Calculated properties

- tetragonal (P42/nmc) HfO2 with Si on 12.5% of the cation sites, with the dopants clustered on neighbouring sites, stress-free, Hf28Si4O64 cell: LDA (remark: not checked against measurements; the tetragonal cell is distorted, and is tetragonal only on average) shortest axis of the pseudocubic unit cell 4.968 Å, second-longest pseudocubic lattice parameter 4.999 Å, longest edge of the pseudocubic cell 5.092 Å